DFT results

Heusler MgPd$_{2}$Sb; r2SCAN+rVV10; shear modulus μ: 32 GPa; modulus of elasticity: 89 GPa
SrAl$_{4}$O$_{7}$ [C2/c, no. 15]; r2SCAN meta-GGA; computed bandgap: 4.47 eV; vs expt.: SrAl4O7 (C2/c): optical gap 5.11 eV (powder, doped with 15% Dy3+, combustion synthesis, UV absorption)
HfRhSr2O6 [P2_1/c], point defect V_O^0; r2SCAN meta-GGA; change in net magnetic moment per vacancy: -2.02 μ_B
ZnSn(BO$_{3}$)$_{2}$ [R$\bar{3}$, no. 148]; r2SCAN meta-GGA; D$_{calc}$: 5.20 g/cc; E$_{compound}$ − E$_{competing}$ phases: 12 meV per atom; E$_{coh}$: 5.61 eV/atom
Ca$_{2}$AlO$_{3}$Br [P4/nmm, no. 129]; an estimate of Ce³⁺'s light (r2SCAN+U ΔSCF and a learned potential's force constants); predicted Stokes shift ΔS of the Ce³⁺ activator: 0.19 eV; est. emission FWHM per band (Ce³⁺ doublet, 300 K): 170 meV
C$_{6}$N$_{16}$ [P6$_{3}$/m, no. 176], (10$\bar{1}$0) face; r2SCAN+rVV10; surface formation energy: 0.18 J/m²
Cu$_{15}$Al$_{4}$Ge [P4/mmm, no. 123], (112) face; r2SCAN meta-GGA; surface formation energy: 1.62 J/m²
Nb$_{2}$MoO$_{8}$ [P1, no. 1]; r2SCAN meta-GGA; formation energy from the elements: -2.58 eV/atom
CsDyMo2O8 [P2/c]; r2SCAN meta-GGA; formation energy from the elements: -2.66 eV/atom
BiSbTe$_{3}$ [R3m, no. 160]; rev-vdW-DF2; magnetic moment per atom: 0.00 μB per atom
AgAl3As2Se2 [P-4m2]; HSE06+D3; formation energy from the elements: -0.61 eV/atom
WFe3Ni12 [P4/mmm]; r2SCAN meta-GGA; computed bandgap: 0.00 eV